Calculated properties

wurtzite GaN (space group P63mc), vacancy of Ga next to a vacancy of N, charge +1, spin 1/2, about C1 symmetry, nucleus: Ga with 4 N at 1.93 to 1.96 Å, 1.93 Å from the atom with the most spin by HSE (remark: the isotropic part lacks core polarization) -> gallium-69 contact hyperfine constant -98.8 MHz, dipolar hyperfine coupling T(⁶⁹Ga) (A∥ = A_iso + 2T) 0.89 MHz